Calculated properties

## SnZnBa (space group #194), p-type carriers
r2SCAN+SOC results
remark: The undoped crystal's own electrons and holes change the coefficient by 10 μV/K or more up to 10²⁰ per cm³ at 300 K, up to 10²⁰ at 600 K and up to 10²¹ at 900 K, and the second set's often at heavier doping and lower temperature too. Those values, of which some even have their sign reversed, hang on the overlap, and on giving electrons and holes the same relaxation time. r2SCAN can close a real gap
absolute Seebeck coefficient S(T = 900 K) at doping level N = 1e+18 cm⁻³: -9 μV K⁻¹
absolute Seebeck coefficient S(T = 900 K) at doping level N = 1e+20 cm⁻³: -4 μV K⁻¹